Computed values

Formula, Space group, Theory, Remark, Result
ordered Mg0.25Cd0.75Se0.25S0.75, "R3m, #160", r2SCAN+D3(BJ)-ATM, -, orientationally averaged effective hole mass (harmonic average) 0.454 m_0; frequency of the highest optical mode at Γ in the computed cell 334.6 1/cm; formation energy referenced to the P-43m phases of MgCd3S4 and MgCd3Se4 4.490 meV/atom
tetragonal LiYO2, I41/amd, PBEsol, doubtful, orientationally averaged effective hole mass (harmonic average) 0.913 m_0
FrCsAgAlCl6, "F-43m, #216", PBEsol+SOC, doubtful, orientationally averaged effective hole mass (harmonic average) 1.151 m_0
Ba2AuAlO4, "P4/mmm, #123", r2SCAN, doubtful, orientationally averaged effective hole mass (harmonic average) 1.432 m_0
Cd2GeSiP4, I-4, PBEsol, -, orientationally averaged effective hole mass (harmonic average) 0.234 m_0; isotropic shear modulus μ (Hill approximation) 38.59 GPa; Hill-averaged Young's modulus 99.36 GPa; elastic constant C11 116.6 GPa; elastic constant C12 58.38 GPa; elastic constant C13 62.24 GPa
HfZr2S3Se3, "P3m1, #156", LDA, -, orientationally averaged effective hole mass (harmonic average) 0.283 m_0
Cs2LaBiS4, "P2/m, #10", PBEsol, -, orientationally averaged effective hole mass (harmonic average) 0.559 m_0; isotropic shear modulus μ (Hill approximation) 21.79 GPa; Hill-averaged Young's modulus 55.48 GPa; Poisson's ratio ν_H in the Hill approximation 0.273; v_L (polycrystal) 3.723 km s⁻¹
Ag3GaP2O8, "C2/m, #12", MGGAC, doubtful, orientationally averaged effective hole mass (harmonic average) 3.175 m_0
Pb3CdS2Se2, "R-3m, #166", TPSS, -, orientationally averaged effective hole mass (harmonic average) 0.369 m_0
K3Ta2PO9, "P-3m1, #164", BLYP, -, orientationally averaged effective hole mass (harmonic average) 1.368 m_0
Hf2SnS5Se, "P3m1, #156", rVV10, -, orientationally averaged effective hole mass (harmonic average) 0.320 m_0; isotropic shear modulus μ (Hill approximation) 23.26 GPa; Hill-averaged Young's modulus 57.95 GPa; elastic constant C11 126.8 GPa; elastic constant C12 28.99 GPa
LuSc3S3O4, Amm2, mTASK, -, orientationally averaged effective hole mass (harmonic average) 0.677 m_0
Ca3GeF2, "Cmcm, #63", r2SCAN, -, orientationally averaged effective hole mass (harmonic average) 0.420 m_0
CaInO6I, "P312, #149", LDA, -, orientationally averaged effective hole mass (harmonic average) 4.069 m_0
AgAuN4Te2, "P-1, #2", HSE06+D3(BJ), doubtful, orientationally averaged effective hole mass (harmonic average) 1.814 m_0
TlInSe2O6F2, "Pm, #6", PBEsol, -, orientationally averaged effective hole mass (harmonic average) 1.356 m_0; frequency of the highest optical mode at Γ in the computed cell 814.1 1/cm